Simulation summary

Q: What does PBE0-D3(BJ)//ωB97X-D3(BJ) give for the gas-phase protolysis Ni(CH2CHCH2)Cp + HI → Ni(CH2CHCH2)I + CpH (remark: the same calculation in ωB97M-V missed its lab check on activation energies)?
A: The activation enthalpy at 298 K (from separated reactants, singlet path) is 21.2 kJ/mol.

Task: estimate the DD-PBE0 on HSE06 geometries result for Y on Si's site in diamond cubic Si [Fd-3m] (charge 0, spin 1/2, about C1 symmetry, nucleus: Si with 4 Si at 2.34 to 2.36 Å, 5.27 Å from the atom with the most spin) (remark: sensitive to the k-mesh; the isotropic part lacks core polarization).
Answer: isotropic ²⁹Si hyperfine coupling a -20.7 MHz and axial ²⁹Si hyperfine coupling b (A∥ = a + 2b) -3.37 MHz

Task: estimate the HSE06-D3(BJ)//r2SCAN+rVV10 result for the reaction H* + H* → H2(g) (recombinative desorption) at the two atoms of one dimer (Si-H and Ge-H) on H-covered Si(001)-2×1 (2.36 nm² cell) (remark: r2SCAN+rVV10 missed its lab check on barriers; a higher saddle may lie on the way; other bonds change too; the surface rearranged as it relaxed).
Answer: activation barrier 2.28 eV and reverse barrier (from the adsorbed products) 0.53 eV

Q: What does LC-ωPBE-D3(BJ)/SMD//B3LYP-D4 give for the breaking of the Si-N bond in a cluster model of SiCN, Si(CH$_{3}$)$_{3}$-NHSiH$_{3}$, by HF with H$_{3}$O⁺ participation in the aqueous phase (3 further explicit waters, etchant at 1 mol/L, its parts already together, direct path with no adduct) (remark: this method missed its lab check; the change with temperature is unreliable; ωB97M-V's Si-N barriers are far below those from measured etch rates)?
A: The log10 of the Eyring rate per bond in s⁻¹ (80 °C, 1 mol/L of preassociated etchant) is 8.2.